Simulation summary

Crystal	Symmetry	Case	Method	Mean phonon thermal conductivity κ_ph at 300 K and 50 nm grain size from the Boltzmann transport equation with a machine-learned interatomic potential [W/mK]
rhombohedral HfSrAs2	R-3m	temperature: 300, grain: 50	Boltzmann equation in PET-MAD, on a structure that the potential relaxed and DFT didn't	2.95
trigonal GeW24O50	P3	temperature: 300, grain: 50	Boltzmann equation in PET-MAD, on a structure that the potential relaxed and DFT didn't	3.95
Cu3Cd2SbO6	C2/m	temperature: 300, grain: 50	Boltzmann equation in PET-MAD, on a structure that the potential relaxed and DFT didn't	2.84
CaB2C2	I4/mcm	temperature: 300, grain: 50	Boltzmann equation in PET-MAD, on a structure that the potential relaxed and DFT didn't	18.31
cubic MnLu2O4	Fd-3m	temperature: 300, grain: 50	Boltzmann equation in PET-OMat, on a structure that the potential relaxed and DFT didn't	4.61
Zn2W3O8	P213	temperature: 300, grain: 50	Boltzmann equation in PET-MAD, on a structure that the potential relaxed and DFT didn't	2.41
orthorhombic tungsten dioxide	Pnma	temperature: 300, grain: 50	Boltzmann equation in PET-MAD, on a structure that the potential relaxed and DFT didn't	7.40
HgGa2SnP4	I-4	temperature: 300, grain: 50	Boltzmann equation in PET-MAD, on a structure that the potential relaxed and DFT didn't	3.45
cubic YTl3O6	Ia-3	temperature: 300, grain: 50	Boltzmann equation in PET-MAD, on a structure that the potential relaxed and DFT didn't	2.12
ThCu2P2	P-3m1	temperature: 300, grain: 50	Boltzmann equation in PET-MAD, on a structure that the potential relaxed and DFT didn't	3.77
delafossite copper indium oxide	-	temperature: 300, grain: 50	Boltzmann equation in PET-MAD, on a structure that the potential relaxed and DFT didn't	8.35
cubic Sn4Ru3Sb3	Im-3m	temperature: 300, grain: 50	Boltzmann equation in PET-MAD, on a structure that the potential relaxed and DFT didn't	1.78
cubic NiFeSb6	Pn-3	temperature: 300, grain: 50	Boltzmann equation in PET-MAD, on a structure that the potential relaxed and DFT didn't	2.21
tetragonal Ga2HgGeP4	I-42m	temperature: 300, grain: 50	Boltzmann equation in PET-MAD, on a structure that the potential relaxed and DFT didn't	4.21
HgAs2O6	P-31m	temperature: 300, grain: 50	Boltzmann equation in PET-MAD, on a structure that the potential relaxed and DFT didn't	6.06
rhombohedral Rh3Pt3Co4Mg3Cu13O26	R3	temperature: 300, grain: 50	Boltzmann equation in PET-MAD, on a structure that the potential relaxed and DFT didn't	4.44